First-principles data

| compound | case | functional | remark | result |
|---|---|---|---|---|
| Sn_5/α-Al$_2$O$_3$(0001) (clean surface) | unreacted with the surface | PBEsol | the same calculation in r2SCAN+rVV10 missed its lab check; the flat form isn't level | energy of the heaped or upright form less the flat-lying form 0.06 eV |
| MoO$_2$Cl adsorbed on the Si-terminated (10$\bar{1}$1) surface of hexagonal MoSi$_2$ | - | RPBE//rev-vdW-DF2 | the same calculation in rev-vdW-DF2 missed its lab check on binding energies | harmonic free energy of adsorption at 10 Pa (200 °C) -1.73 eV; harmonic free energy of adsorption at 10 Pa (300 °C) -1.43 eV; harmonic free energy of adsorption at 10 Pa (400 °C) -1.13 eV |